First-principles data

single adatom of Mo at a step of type A (square microfacet) on Al(111) by transition-state theory on RPBE with r²SCAN+rVV10's prefactor (remark: the same calculation in r2SCAN+rVV10 missed its lab check on barriers; the adatom is metastable, as it's lower once it enters or rearranges the surface) → hopping rate per path for step descent at 25 °C 0.00013 s⁻¹, hopping rate per path for step descent at 100 °C 0.29 s⁻¹, hopping rate per path for step descent at 250 °C 1900 s⁻¹, hopping rate per path for step descent at 400 °C 250000 s⁻¹
single adatom of Zn at a step of type A (square microfacet) on Re(0001) by transition-state theory on PBEsol with r²SCAN+rVV10's prefactor (remark: the same calculation in r2SCAN+rVV10 missed its lab check on barriers) → hopping rate per path for step descent at 25 °C 6.2e+07 s⁻¹, hopping rate per path for step descent at 100 °C 5.2e+08 s⁻¹, hopping rate per path for step descent at 250 °C 5.8e+09 s⁻¹, hopping rate per path for step descent at 400 °C 2.2e+10 s⁻¹